Simulation summary

We ran transition-state theory on HSE06-D3(BJ)//r2SCAN+rVV10 on the reaction [C11H19O2]* + MoCl5 → Cl* + [C11H19O2]MoCl4 at a full inhibitor layer of 2,2,6,6-tetramethyl-3,5-heptanedione (enol) (bound by Hthd + OH* → C11H19O2* + H2O; 1.4 per nm²) on a-SiO2 with a surface OH coverage of 4.1 per nm² (1.45 nm² cell, gas at 10 Pa) (remark: not checked against measurements; from a constrained structure, not a true saddle; one patch of a glass that a learned potential made; the reference layer relaxed to a lower form; the slab has a lower form; with estimated vibrations) and found that its log10 of the rate constant of the reaction from the adsorbed state in s⁻¹ (400 °C) is -18.8.